When ScAgZn2 (space group #216) is calculated with DFT-HSE06, the density of states within about 0.4 eV of the Fermi energy is 0.350 states/eV per atom.
We ran vdW-DF-cx on a two-dimensional (2D) nanosheet of CuP2BiSe6 (space group #148) (2-layer) and found that its ionization potential is 5.58 eV.
We ran DFT-HSE06 on Cu4MnTe4 (space group #121) and found that its largest local magnetic moment (spin contribution) is 4.241 μB.
When In substituting for Sn (site 2 of 2) in Sn3Si5 (space group I-42m) (1 in 15) is calculated with DFT-r2SCAN (remark: doubtful), the energy of substitution is 0.33 eV.
When the Cd3Zn2SeTe4(11-20) surface (space group #160) (film 8.8 angstroms in thickness) is calculated with DFT (LDA), the computed smallest valence-to-conduction band gap at the same k-point is 1.295 eV.
We ran mBEEF on P substituting for S in WMoSSe3 (space group Pmm2) (1 in 8) (remark: doubtful: it includes the strain energy of another functional's geometry) and found that its energy of substitution is 1.91 eV.
We ran HISS on a (010) film of TiPd (about 11 Å thick (on the ordered crystal's own axes)) and found that its computed band gap is 0.00 eV.
When gallium-site zinc (Zn_Ga) in ZrGaAl2 (space group #139) (sublattice concentration 1/9) is calculated with HSEsol, the density of states within about 0.4 eV of the Fermi energy is 0.269 states/eV per atom.
When a neutral As vacancy in In3AlP3As (space group Pmm2) (32-atom cell) is calculated with DFT-PBEsol (remark: doubtful: the moment doesn't fit the electron count, so bands are partly filled on this k-mesh), the total spin magnetic moment of the cell is 0.695 μB and the largest local magnetic moment (spin contribution) is 0.040 μB.
When the NiSiO3(001) surface (space group #15) (film 4.9 angstroms in thickness) is calculated with DFT-HSE06 (remark: doubtful: the cells may differ in a second way, such as a distortion that only some of them made, so their differences needn't come from the stated change), the computed band gap is 3.04 eV.
We ran PBEsol+DMFT on Li4Mn2Br7Cl (space group #1) (close dopant pair) and found that its largest long-lived d-shell local moment in the paramagnetic state is 4.873 μB and its largest unscreened (instantaneous) d-shell local moment is 4.885 μB.
We ran r²SCAN+D4 on a neutral Ba vacancy in BaMg2Sb2 (space group I4/mmm) (45-atom cell, from the pure elements) (remark: doubtful: it includes the strain energy of another functional's geometry) and found that its defect formation enthalpy ΔH_f is 4.03 eV.
We ran BEEF-vdW on the Zr2S3(010) surface (space group #12) (film 5.4 angstroms in thickness) and found that its computed band gap is 0.00 eV.
When the Cs2PbCl2Br2(001) surface (space group #139) (film 8.9 angstroms in thickness) is calculated with DFT-r2SCAN, the specific surface energy is 0.09 J/m2.
We ran BEEF-vdW on TiV8Mo3 (space group P3m1) and found that its density of states within about 0.4 eV of the Fermi energy is 0.860 states/eV per atom.
We ran mBEEF on a neutral vacant copper site (Va_Cu) in ScCu2Si2 (space group #139) (relative to the pure elements, supercell of 25 atoms) (remark: doubtful: it includes the strain energy of another functional's geometry) and found that its defect formation enthalpy ΔH_f is 1.13 eV.